[rev-vdW-DF2] the reaction SiHBr3* → SiBr3* + H* on Si-terminated tetragonal MoSi2(112): Si-H distance in the transition state (breaking bond) = 1.57 Å, magnitude of the transition state's imaginary frequency (rigid slab) = 107 cm-1, net Bader charge on the adsorbate in the transition state = -0.29 e, zero-point correction to the forward barrier = -0.07 eV
[rev-vdW-DF2] SiH₂Br* → SiHBr* + H* on W(110): Si-H distance in the transition state (breaking bond) = 2.18 Å, magnitude of the transition state's imaginary frequency (rigid slab) = 437 cm-1, net Bader charge on the adsorbate in the transition state = -0.64 e
[rev-vdW-DF2] SiHI* dissociation to SiI* + H* on Si-terminated RhSi(011), a MnP-type structure indexed with b < a < c: Si-H distance in the transition state (breaking bond) = 1.97 Å, magnitude of the transition state's imaginary frequency (rigid slab) = 47 cm-1, net Bader charge on the adsorbate in the transition state = -0.12 e, zero-point correction to the forward barrier = -0.07 eV
[rev-vdW-DF2] bond-breaking step that turns adsorbed SiHCl₂ into adsorbed SiCl₂ plus hydrogen adatom on Ni/Si-terminated NiSi(111): Si-H distance in the transition state (breaking bond) = 1.90 Å, magnitude of the transition state's imaginary frequency (rigid slab) = 112 cm-1, net Bader charge on the adsorbate in the transition state = -0.45 e, zero-point correction to the forward barrier = -0.09 eV
[rev-vdW-DF2] bond-breaking step that turns adsorbed SiH₃F into adsorbed SiH₂F plus hydrogen adatom on Co/Si-terminated CoSi(100) (remark: it probably has a faster way to split): Si-H distance in the transition state (breaking bond) = 2.46 Å, magnitude of the transition state's imaginary frequency (rigid slab) = 382 cm-1, net Bader charge on the adsorbate in the transition state = -0.29 e, zero-point correction to the forward barrier = -0.09 eV
[rev-vdW-DF2] *SiHF₂ → *SiF₂ + *H on TaSi₂(10-12) (Si-terminated): Si-H distance in the transition state (breaking bond) = 2.03 Å, magnitude of the transition state's imaginary frequency (rigid slab) = 218 cm-1, net Bader charge on the adsorbate in the transition state = -0.53 e, zero-point correction to the forward barrier = -0.08 eV
[rev-vdW-DF2] reaction SiH₂F(a) → SiHF(a) + H(a) on PtSi(011), Si termination, b < a < c axis convention: Si-H distance in the transition state (breaking bond) = 1.84 Å, magnitude of the transition state's imaginary frequency (rigid slab) = 40 cm-1, net Bader charge on the adsorbate in the transition state = -0.02 e, zero-point correction to the forward barrier = -0.05 eV
[rev-vdW-DF2] *SiH₂Cl → *SiHCl + *H on CoSi₂(111) (Si-terminated): Si-H distance in the transition state (breaking bond) = 2.10 Å, magnitude of the transition state's imaginary frequency (rigid slab) = 161 cm-1, net Bader charge on the adsorbate in the transition state = -0.36 e, zero-point correction to the forward barrier = -0.05 eV
[rev-vdW-DF2] surface reaction SiH₂(ads) → SiH(ads) + H(ads) on ScSi(010) with mixed Sc/Si termination (c < a < b) (remark: the program warned about an electronic state; the barrier may be too low, as DFT didn't follow the whole path): Si-H distance in the transition state (breaking bond) = 2.05 Å, magnitude of the transition state's imaginary frequency (rigid slab) = 182 cm-1, net Bader charge on the adsorbate in the transition state = -1.37 e, zero-point correction to the forward barrier = -0.04 eV
[rev-vdW-DF2] the reaction SiH2OC(CF3)(CHC(CF3)(O))* → SiHOC(CF3)(CHC(CF3)(O))* + H* on Ru(0001): Si-H distance in the transition state (breaking bond) = 2.30 Å, magnitude of the transition state's imaginary frequency (rigid slab) = 390 cm-1, net Bader charge on the adsorbate in the transition state = -0.74 e
[rev-vdW-DF2] SiH(CH₃)₃* → Si(CH₃)₃* + H* on Ir(111) already carrying 11.6 × 10¹⁴ F adatoms/cm², 1.03 nm² cell: Si-H distance in the transition state (breaking bond) = 2.17 Å, magnitude of the transition state's imaginary frequency (rigid slab) = 207 cm-1, net Bader charge on the adsorbate in the transition state = 1.08 e, zero-point correction to the forward barrier = -0.08 eV
[rev-vdW-DF2] SiHI* → SiI* + H* on Mo(321): Si-H distance in the transition state (breaking bond) = 1.86 Å, magnitude of the transition state's imaginary frequency (rigid slab) = 247 cm-1, net Bader charge on the adsorbate in the transition state = -0.59 e, zero-point correction to the forward barrier = -0.06 eV
[rev-vdW-DF2] elementary step Si₃H₈* + * → SiH₃SiHSiH₃* + H* on tetragonal WSi₂(112) with Si termination: Si-H distance in the transition state (breaking bond) = 1.63 Å, magnitude of the transition state's imaginary frequency (rigid slab) = 178 cm-1, net Bader charge on the adsorbate in the transition state = -0.11 e, zero-point correction to the forward barrier = -0.07 eV
[rev-vdW-DF2] the reaction SiH3F* → SiH2F* + H* on Si-terminated IrSi(011) (axes b < a < c) (remark: it probably has a faster way to split; DFT didn't follow the whole path; the saddle is mainly another motion than the bond's breaking): Si-H distance in the transition state (breaking bond) = 1.53 Å, magnitude of the transition state's imaginary frequency (rigid slab) = 24 cm-1, net Bader charge on the adsorbate in the transition state = 0.02 e, zero-point correction to the forward barrier = -0.01 eV
[rev-vdW-DF2] *SiHCl₃ → *SiCl₃ + *H on Mo₅Si₃(110) (Si-terminated) (remark: the saddle is mainly another motion than the bond's breaking): Si-H distance in the transition state (breaking bond) = 1.55 Å, magnitude of the transition state's imaginary frequency (rigid slab) = 62 cm-1, net Bader charge on the adsorbate in the transition state = -0.12 e, zero-point correction to the forward barrier = -0.02 eV
[rev-vdW-DF2] dissociation of SiH₂N(C(CH₃)(NCH(CH₃)₂))(CH(CH₃)₂)* into SiHN(C(CH₃)(NCH(CH₃)₂))(CH(CH₃)₂)* and H* on the Si-terminated NiSi₂(111) surface: Si-H distance in the transition state (breaking bond) = 1.66 Å, magnitude of the transition state's imaginary frequency (rigid slab) = 516 cm-1, net Bader charge on the adsorbate in the transition state = -0.31 e, zero-point correction to the forward barrier = -0.09 eV
[rev-vdW-DF2] elementary step Si₃H₈* + F* → SiH₃SiH₂SiH₂* + HF* on C49-phase TiSi₂(021) with Si termination (axis order a < c < b) (remark: the surface itself rearranges; a lower path, on which other bonds change too, may exist; a much lower path may exist): Si-H distance in the transition state (breaking bond) = 1.91 Å, H-F distance in the transition state (forming bond) = 1.13 Å, magnitude of the transition state's imaginary frequency (rigid slab) = 679 cm-1, net Bader charge on the adsorbate in the transition state = -0.74 e, zero-point correction to the forward barrier = -0.06 eV
[rev-vdW-DF2] SiH₂Cl* → SiHCl* + H* on Ru/Si-terminated RuSi(110) with the CsCl structure: Si-H distance in the transition state (breaking bond) = 3.51 Å, magnitude of the transition state's imaginary frequency (rigid slab) = 472 cm-1, net Bader charge on the adsorbate in the transition state = 0.06 e, zero-point correction to the forward barrier = -0.09 eV
[rev-vdW-DF2] the reaction cyclo[CH(SiH2)CHCHCHCH]* → cyclo[CH(SiH)CHCHCHCH]* + H* on Si-terminated TiSi(210) (axes b < c < a): Si-H distance in the transition state (breaking bond) = 2.12 Å, magnitude of the transition state's imaginary frequency (rigid slab) = 791 cm-1, net Bader charge on the adsorbate in the transition state = -0.68 e, zero-point correction to the forward barrier = -0.11 eV
[rev-vdW-DF2] the reaction Si3H8* → SiH3SiHSiH3* + H* on Ni-terminated δ-Ni2Si(100) (axes b < a < c) (remark: the barrier may be too low, as DFT didn't follow the whole path; it probably has a faster way to split): Si-H distance in the transition state (breaking bond) = 2.59 Å, magnitude of the transition state's imaginary frequency (rigid slab) = 331 cm-1, net Bader charge on the adsorbate in the transition state = -0.06 e, zero-point correction to the forward barrier = -0.06 eV
[rev-vdW-DF2] SiH₂N(C(CH₃)(NCH(CH₃)₂))(CH(CH₃)₂)* → SiHN(C(CH₃)(NCH(CH₃)₂))(CH(CH₃)₂)* + H* on Cu(111): Si-H distance in the transition state (breaking bond) = 2.20 Å, magnitude of the transition state's imaginary frequency (rigid slab) = 548 cm-1, net Bader charge on the adsorbate in the transition state = -0.05 e, zero-point correction to the forward barrier = -0.11 eV